| Crystal | Method | Remark | Result |
|---|---|---|---|
| glassy Ta₁₅.₂Ti₁₂.₈Nb₂.₄O₆₉.₆ | r2SCAN+rVV10 | a learned potential made the glass | density 5.963 g/cm3; Young modulus 95.0 GPa; average cation coordination number 5.58; bond length averaged over all bonds 1.943 Å; energy of formation from the elements -3.10 eV per atom |
| amorphous Si51Al49 oxynitride with 46% N | r2SCAN+rVV10 | a learned potential made the glass | density 2.995 g/cm3; Young modulus 180 GPa; average cation coordination number 4.19; bond length averaged over all bonds 1.776 Å; energy of formation from the elements -2.15 eV per atom |
| glassy W₅TaB₄ | r2SCAN | a learned potential made the glass | density 15.40 g/cm3; energy of formation from the elements -0.0467 eV per atom |
| glassy Si₄₀.₁O₁₉.₂N₄₀.₇ | r2SCAN+rVV10 | a learned potential made the glass | density 2.833 g/cm3; Young modulus 195 GPa; average cation coordination number 3.99; bond length averaged over all bonds 1.714 Å; energy of formation from the elements -1.57 eV per atom |
| glassy germanium-silicon-selenium-sulfur (25 at.% Ge, 8 at.% Si, 24 at.% Se and 43 at.% S) | r2SCAN+rVV10 | a learned potential made the glass | density 3.021 g/cm3; Young modulus 15.6 GPa; average coordination number 2.66; bond length averaged over all bonds 2.261 Å; energy of formation from the elements -0.332 eV per atom |
| glassy Si₂₈.₅La₉O₄₆.₉N₁₅.₆ | r2SCAN+rVV10 | a learned potential made the glass | density 3.728 g/cm3; Young modulus 101 GPa; average cation coordination number 4.74; bond length averaged over all bonds 1.985 Å; energy of formation from the elements -2.66 eV per atom |
| glassy Ge₂₀Pb₂₀O₆₀ | r2SCAN+rVV10 | a learned potential made the glass | density 6.561 g/cm3; Young modulus 41.5 GPa; average cation coordination number 4.75; bond length averaged over all bonds 2.176 Å; energy of formation from the elements -1.60 eV per atom |
| glassy arsenic-selenium (41 at.% As and 59 at.% Se) | r2SCAN+rVV10 | a learned potential made the glass | density 4.465 g/cm3; Young modulus 15.4 GPa; average coordination number 2.42; bond length averaged over all bonds 2.428 Å; energy of formation from the elements -0.0386 eV per atom |